one Cr atom on unsupported monolayer hexagonal BN containing a Stone-Wales defect, at the transition state for passing through; r²SCAN+rVV10 (remark: the atom heals the defect; the highest hop lies on one face, not in the crossing); height above the sheet's mid-plane 2.42 Å; Bader charge of Cr 0.32 e; Hirshfeld moment of Cr 5.30 μB; net spin moment 6 μB; shortest Cr-N distance 2.10 Å; deformation energy of the sheet 0.62 eV
single Mn atom on freestanding monolayer 1H-WSe2 with one W and three adjacent Se atoms removed from the upper face, where it lands from below; r²SCAN+rVV10 (remark: this method missed its lab check); height above the sheet's mid-plane -0.36 Å
one Fe atom on free-standing monolayer 1T-TiS2 with one S vacancy in the upper face, where it lands from above; r²SCAN+rVV10 (remark: this method missed its lab check); height above the sheet's mid-plane 1.03 Å
one W atom on a free-standing InSe monolayer missing one Se atom from its upper face, at its deepest site; r²SCAN+rVV10; height above the sheet's mid-plane 0.02 Å; Bader charge of W 0.06 e; Hirshfeld moment of W 1.46 μB; net spin moment 2 μB; shortest W-In distance 2.68 Å; shortest W-Se distance 2.83 Å
lone rhodium adatom on suspended monolayer 1H-MoSe2 with one oxygen dopant replacing an Se atom of the upper face, at the transition state for passing through; r²SCAN+rVV10; height above the sheet's mid-plane 1.02 Å; Bader charge of Rh 0.15 e; Hirshfeld moment of Rh 0.17 μB; net spin moment 1 μB; shortest Rh-O distance 2.02 Å; shortest Rh-Se distance 2.36 Å
single Y atom on freestanding h-BN monolayer with a 21.8° tilt grain boundary of pentagon-heptagon (5-7) pairs containing B-B bonds, where it lands from below; r²SCAN+rVV10 (remark: this method missed its lab check); height above the sheet's mid-plane -1.89 Å
one Cr atom on free-standing monolayer GaSe with one Se vacancy in the upper face, where it lands from above; r²SCAN+rVV10 (remark: this method missed its lab check); height above the sheet's mid-plane 2.65 Å
single Rh atom on freestanding monolayer 1H-MoS2 with one Mo and three adjacent S atoms removed from the upper face, where it lands from below; r²SCAN+rVV10 (remark: this method missed its lab check); height above the sheet's mid-plane -0.38 Å